crystal & symmetry & system & theory & remark & result \\
\hline
Hf2 S10 Ta1 Zr2 & P-3m1 & point defect H_{i}^{0}, 45-atom cell, from the pure elements & optB86b-vdW & doubtful: it includes the strain energy of another functional's geometry & E_form 0.8 eV \\
La3 S1 Se2 & P-3m1 & point defect Kr_{i}^{0}, 24-atom cell, from the pure elements & r2SCAN & - & E_form 6.0 eV \\
Cd1 Hg3 Mg1 O5 & Cm & - & r2SCAN & - & D_calc 10.14 g/cm^3; mean nearest-neighbour distance 2.212 Å; unit-cell parameter a 10.66 Å; lattice parameter b 4.613 Å; lattice constant c 7.398 Å; conventional unit cell angle β 132.6 deg \\
Ti2RuB2 & P4/mbm & - & mBEEF & - & near-Fermi-level density of states (DOS, window half-width ≈ 0.2 eV) 0.194 states/eV per atom \\
Ni4 Si1(110) surface & I4/m & 15.3 Å film & r2SCAN & - & surface energy per unit area 2.7 J m⁻² \\
Bi1 Ni1 Sn6(110) surface & C2/m & 17.1 Å film & HSE06 & - & computed E_gap 0.0 eV \\
B1 Ca1 N3 Sr2(110) surface & P4/mmm & 5.2 Å film & HSE06 & - & computed E_gap 1.8 eV \\
Ag6 Al1 & - & (101) slab, about 9 Å thick ({771} on the underlying cubic axes), with Cu for the outermost Ag & HSE06 & doubtful & near-Fermi-level density of states (DOS, window half-width ≈ 0.2 eV) 0.244 states/eV per atom \\
Hf1 Mo1 Zn1 Zr1(110) surface & P4mm & 11.9 Å film & PBEsol & - & vacuum work function 4.4 eV \\
SnSi3Ge4 & Pm & C substituting for Ge (site 6 of 8), 1 in 16 & HSE06 & doubtful: the k-points may have missed a band edge, or a crossing of bands & computed electronic gap between occupied and empty levels 0.120 eV \\
Cu1 Hf4 Pd1 & Cmmm & point defect Pd_{Cu}^{0}, 36-atom cell & optPBE-vdW & - & near-Fermi-level density of states (DOS, window half-width ≈ 0.4 eV) 0.635 states/eV per atom \\
LaZn2GaGe & Cmme & Al substituting for Ge, 1 in 6 & PBEsol & - & energy of substitution 0.4 eV \\
YScSb2 & Pmmn & (010) surface, 12.0 Å film & PBEsol & - & surface energy per unit area 0.6 J m⁻² \\
molybdenum(IV) oxide (MoO2) & Fm-3m & - & mBJ & - & computed maximum gap around the Fermi energy 2.180 eV; computed electronic gap between occupied and empty levels 2.180 eV \\
N7 Nb1 Ta6 & Amm2 & - & vdW-DF & - & near-Fermi-level density of states (DOS, window half-width ≈ 0.4 eV) 0.066 states/eV per atom \\
Br2 Cs1 In1 & C2/c & - & HSE06 & - & computed maximum gap around the Fermi energy 2.998 eV; computed electronic gap between occupied and empty levels 2.998 eV \\
Ga6 Hf1 Ni6 & C2/m & point defect Zn_{Ga} (site 3 of 3), 1 in 12 & PBEsol & - & near-Fermi-level density of states (DOS, window half-width ≈ 0.4 eV) 0.585 states/eV per atom \\
Cd3 Mg2 Se2 Te3 & I-4m2 & point defect Bi_{Mg}, 1 in 6 & PBEsol+D3(BJ) & doubtful: the moment doesn't fit the electron count, so bands are partly filled on this k-mesh & total spin moment per cell 0.872 Bohr magnetons; maximum spin magnetic moment on a single atom 0.188 Bohr magnetons \\
Ga1 In1 P2 & P-4m2 & point defect Si_{Ga} (site 3 of 3), 1 in 8 & MACE-MPA-0 (machine-learned potential) & - & energy of substitution 1.0 eV \\
AuSn2Sb & R-3m & (11-20) surface, 6.3 Å film & r2SCAN & - & surface energy per unit area 0.5 J m⁻² \\
Sn2 Ta1(0001) surface & P6422 & 7.4 Å film & HSEsol+SOC & - & vacuum work function 4.3 eV \\
Rh1 W1(110) surface & P4/mmm & 11.6 Å film & PBEsol & - & surface energy per unit area 3.4 J m⁻² \\
Ga1 In1 P1 Sb1 & I212121 & point defect v_{P}^{0}, 32-atom cell, from the pure elements & PET-MAD-S 1.6+D3(BJ) (machine-learned potential) & - & E_form 2.7 eV \\
Li1 O6 Pb2 Ru1 & P21/c & point defect S_{O} (site 3 of 3), 1 in 24 & r2SCAN & - & energy of substitution 2.2 eV \\
ScBi3O6 & P21/c & neutral O vacancy (site 1 of 3), 40-atom cell & DD-r2SCANH & - & computed maximum gap around the Fermi energy 2.623 eV; computed electronic gap between occupied and empty levels 2.623 eV \\
C3 Hf1 Si2 & P3m1 & point defect B_{Si} (site 3 of 4), 1 in 16 & PET-OMat-S (machine-learned potential) & - & energy of substitution 2.8 eV \\
nickel(II) aluminate (NiAl2O4) & I41/amd & point defect Si_{O}, 1 in 16 & r2SCAN & - & near-Fermi-level density of states (DOS, window half-width ≈ 0.4 eV) 0.070 states/eV per atom; degree of spin polarisation around E_F -97.30 %; total spin moment per cell 4 Bohr magnetons; maximum spin magnetic moment on a single atom 1.569 Bohr magnetons \\
In2 Mg7 & P-31m & - & r2SCAN-L & - & near-Fermi-level density of states (DOS, window half-width ≈ 0.4 eV) 0.399 states/eV per atom \\
Nb3 Ta4 V1 & P4/mmm & point defect Va_{Nb}^{0} (14-fold site), 32-atom cell, from the pure elements & PBEsol & - & E_form 3.1 eV \\
Cu4 Sc3 Si2(10-10) surface & P-62m & 21.9 Å film & PBEsol & - & computed E_gap 0.0 eV \\
Nb1 Pd2 & - & (110) slab, about 9 Å thick, with Hf for the outermost Nb & PBEsol & - & mean nearest-neighbour distance 2.680 Å; separation of the outermost nuclei along the surface normal 7.136 Å; separation between a replacement atom and the closest atom in the rest of the thin film 2.727 Å \\
nickel phosphorus triselenide (NiPSe3) & R-3 & - & r2SCAN+D3(BJ) & not the ground state & magnetization M 0.4 μB/atom \\